DFT results

Al₇Co₃Ti₆ (space group No. 25)
functional: PBE
volume: 14.7 Å³/atom

Pd4GeSi3 (space group Pm)
functional: LAK
computed band gap: 0.00 eV

ZrVSe₄, 2D sheet
functional: PW91
magnetic moment: 0.19 μB/atom

ordered CsI₀.₇₅Br₀.₂₅ (space group No. 229), under 1.5 GPa pressure
functional: PW91
volume: 43.6 Å³/atom

rock-salt VC (space group Fm-3m), at 12 GPa
functional: PBEsol
density of states within about 0.2 eV of the Fermi level: 0.524 states/eV per atom
mean Fermi velocity: 4.944 10⁵ m/s

HgPbS₂ (space group No. 140)
functional: r2SCAN
volume: 23.0 Å³/atom

ScSbSeTe2, sheet, +1% biaxial strain in its plane
functional: HSE06
computed band gap: 1.47 eV

Mo₃Nb (space group No. 65), under uniaxial strain of +1% in the [010] direction
functional: SCAN
density of states within about 0.2 eV of the Fermi level: 0.472 states/eV per atom
mean Fermi velocity: 7.483 10⁵ m/s

SiO₂ (space group No. 33), uniaxial [001] strain of -2.25%, laterally clamped
functional: PBE
mean distance to the nearest neighbour: 1.626 Å
shortest distance from Si to its first shell of neighbours: 1.626 Å
longest distance from Si to its first shell of neighbours: 1.627 Å

Al₂GaP₃ (space group No. 8)
functional: MACE-MPA-0 (machine-learned potential)
volume: 20.9 Å³/atom

AlB₇N₈ (space group No. 8), +2% (001) biaxial strain
functional: CHGNet 0.3.0 (machine-learned potential)
energy relative to the unstrained cell: 8.905 meV/atom
mean in-plane stress, positive in tension: 10.94 GPa

rocksalt CsI, +3% (111) biaxial strain, out-of-plane dimension fixed
functional: PET-MAD-S 1.6+D3(BJ) (machine-learned potential)
energy relative to the unstrained cell: 5.876 meV/atom
mean in-plane stress, positive in tension: 0.519 GPa

NbSSe, 2D sheet, biaxial strain ε∥ = +3%
functional: PBE
remark: doubtful
work function: 6.07 eV

α-Sr₃P₂O₈ (space group No. 166), -0.8% (0001) biaxial strain
functional: LDA
strain normal to the (0001) plane: 0.469 %

MoRuNi2 (space group Pmmm)
functional: PBEsol
volume: 12.3 Å³/atom

ZnMoCs₂F₆ (space group No. 225)
functional: PBE
density of states within about 0.2 eV of the Fermi level: 0.766 states/eV per atom
spin polarisation near the Fermi level: 100 %
elastic constant C11: 19.43 GPa
elastic constant C12: 9.09 GPa
elastic constant C44: 0.13 GPa